Calculated properties

formula & system & method & remark & net growth per cycle (GPC) of Co at 100 °C [atoms/nm²] & net growth per cycle (GPC) of Co at 200 °C [atoms/nm²] \\
\hline
thermal ALD of Co on Co(0001) from Co(N,N′-dimethylacetamidinate)2, then Si$_2$H$_6$ & doses: 10 Pa for 2 s then 100 Pa for 10 s, with 5 s purges, Me-amd: N,N'-dimethylacetamidinate & a mean-field microkinetic model on rev-vdW-DF2 (worse than guessing on published processes) & this model missed its lab check; the model has no sink for the precursor's carbon, so any that stays limits growth; saturation is unsure, as dense layers rebuild the surface; no growth of Co, with solid Si3N4 favoured; that may be false, as this functional puts deposition too far uphill & 0.00 & 0.0076 \\